According to HSE, a Cu substitutional on B in zincblende boron nitride (charge 0, spin 1, about C2v symmetry, nucleus: N with 3 B at 1.53 to 1.54 Å and 1 Cu at 1.82 Å, 1.82 Å from the atom with the most spin, mean of 2 alike) has a nitrogen-14 hyperfine interaction tensor eigenvalue closest to zero of 2.11 MHz, an intermediate-magnitude principal value of the ¹⁴N hyperfine tensor of 3.24 MHz, an A(¹⁴N) principal value (largest in magnitude) of 29.9 MHz and a part of the ¹⁴N hyperfine constant a_iso due to core-electron spin polarization of -9.25 MHz.
According to HSE, a W substitutional on Al in wurtzite aluminum nitride (space group P63mc, #186) (charge +1, spin 1, about C3v symmetry, nucleus: N with 4 Al at 1.91 to 1.99 Å and 1 W at 2.72 Å, 2.72 Å from the atom with the most spin) has a nitrogen-14 hyperfine interaction tensor eigenvalue closest to zero of -0.32 MHz, an intermediate-magnitude principal value of the ¹⁴N hyperfine tensor of -0.32 MHz, an A(¹⁴N) principal value (largest in magnitude) of -0.63 MHz and a part of the ¹⁴N hyperfine constant a_iso due to core-electron spin polarization of 0.10 MHz.
According to HSE, a Fe substitutional on Ga next to a Mg substitutional on Ga in wurtzite gallium nitride (charge 0, spin 2, about Cs symmetry, nucleus: N with 1 Fe at 1.93 Å and 3 Ga at 1.96 to 1.98 Å, 1.93 Å from the atom with the most spin) has a nitrogen-14 hyperfine interaction tensor eigenvalue closest to zero of 3.85 MHz, an intermediate-magnitude principal value of the ¹⁴N hyperfine tensor of 5.79 MHz, an A(¹⁴N) principal value (largest in magnitude) of 9.06 MHz and a part of the ¹⁴N hyperfine constant a_iso due to core-electron spin polarization of -1.62 MHz.